First-principles data

We ran GGA-PBEsol on Co4 Ge1 Mn3 (space group #166) and found that its electron-phonon resistivity at 300 K along the direction of highest conductivity is 31.12 μΩ-cm, its average phonon-limited current spin polarization is 100 %, its magnitude of the mean spin polarization P of the phonon-limited conductivity is 100 % and its max. current spin polarization P_max over all directions (e–ph scattering only) is 100 %.